## NaNiCo2F8 in Cmmm
r2SCAN+U results
saturation magnetic polarisation J_s: 0.42 T

## TlOF in Pnma
DFT (r2SCAN) results
shortest Tl–O distance: 2.11 angstrom
shortest Tl–F distance: 2.41 angstrom